Calculated properties

With HSE06, we obtain for a Mg–C defect pair (Mg_Hf–C_O) in baddeleyite-type HfO₂ (charge 0, spin 1, on the O site with 3 Hf at a mean 2.08 Å, about C1 symmetry, nucleus: C with 1 O at 1.33 Å, 3 Hf at 2.34 to 2.74 Å and 1 Mg at 2.36 Å, part of the defect and with the most spin) (remark: the ground state is unsure) an A(¹³C) principal value (smallest in magnitude) of -11.4 MHz, an A(¹³C) principal value (second largest in magnitude) of 77.5 MHz, a ¹³C hyperfine principal value A_zz (largest in magnitude) of 89.9 MHz and a core contribution to A_iso(¹³C) of -69.0 MHz.